Computed values

a 4H-BP drift region 20 µm thick with a doping level of 6.83 × 10¹⁵ cm⁻³ was studied in VASP (mBJ) (remark: an upper limit), where its log₁₀ tunnelling current density at breakdown equals -20 A/cm².

the (0001) rhombohedral Bi3Pb4Te9 surface (#166) was studied in DFT-r2SCAN, where its surface energy equals 0.1 J/m2.

Within DFT-r2SCAN, palmierite-type Nb2Ba3O8 (#166) is found to have a formation energy from the elements of -3.2 eV/atom.

Experiment gives VCl2 (P-3m1) a density of 3.09 g/cm³ (hexagonal) and a cohesive energy of 3.98 eV per atom (heats of formation). Within r2SCAN+rVV10, 1T-VCl2 (#164) is found to have a density ρ of 3.20 g/cm3, an energy relative to the most stable decomposition products of -192 meV atom⁻¹ and an E_coh per atom of 4.29 eV/atom.

Within r2SCAN+rVV10, orthorhombic BeZnS2 (#33) is found to have a density ρ of 3.45 g/cm3, an energy relative to the most stable decomposition products of 12 meV atom⁻¹ and an E_coh per atom of 4.02 eV/atom.

rhombohedral MgCaO2 (#166) was studied in DFT-r2SCAN, where its density ρ equals 3.48 g/cm3, its energy relative to the most stable decomposition products equals 93 meV atom⁻¹ and its E_coh per atom equals 5.37 eV/atom.

the (001) tetragonal PbYCa surface (#139) was studied in DFT-PBE, where its work function φ equals 3.0 eV.

trigonal K2SiF6 (#164) was studied in r2SCAN+U ΔSCF, scaled to measurement, where its lowest Eu²⁺ 4f–5d absorption energy equals 3.93 eV.

Within DFT-HSE06, trigonal Bi3Mg4Ba2Sb (#156) is found to have a computed smallest valence-to-conduction band separation at the same k-point of 1.29 eV, a density ρ of 5.52 g/cm3 and an energy relative to the most stable decomposition products of 1 meV atom⁻¹.

Within PBE electron-phonon scattering with PBE bands corrected to HSE06, in an energy-diffusion equation, a zb-GaInN2 layer (thickness d = 20 µm, doping N = 2 × 10¹⁵ cm⁻³) is found to have a drift velocity of electrons at breakdown of 1.26 10⁷ cm/s.

Within r2SCAN+rVV10, orthorhombic ErNa3Cl6 (#29) (remark: 4f moments left out) is found to have a magnetic moment per atom of 0.0 Bohr magnetons per atom.

Within an optimally tuned hybrid (PBE-based), tetragonal Ga2Zn2S5 (#81) is found to have a tuned short-range Hartree–Fock exchange fraction of 29.0 % and a spread Ω of the Wannier function used in the optimal tuning of 2.05 Å².

Si: silicon with 1 As and 1 B added, and 1 Si removed, in charge state −1, structure ed2117 was studied in our DFT code (PBEsol), where its relative energy (starting structure = 0) equals -0.49 eV.

Within VASP (PBEsol with hybrid band edges), 30% InSe-alloyed GaSe:Cd (N_Cd = 10^16.25 cm⁻³, T_growth = 460 °C, anion share = 1) is found to have a log10 hole carrier concentration (cm-3) of 15.94, an acceptor ionisation energy of 0.154 eV, a common logarithm of the compensating charge per cubic centimetre of 15.45 and a μ − μ_sat of 0.117 eV.

Within DFT-r2SCAN, orthorhombic RbGeBr3 (#33) is found to have a r2SCAN-calculated ε_inf of 4.06.

Within DFT-r2SCAN, monoclinic InPd2Sr2 (#15) is found to have a formation energy from the elements of -0.7 eV/atom.